orthorhombic ordered BeZnS0.5Te1.5 [#25]; PBE0; calculated bandgap: 2.96 eV
trigonal InSiTe3 [#162], atomically thin sheet, 2 layers; rev-vdW-DF2; calculated bandgap: 0.54 eV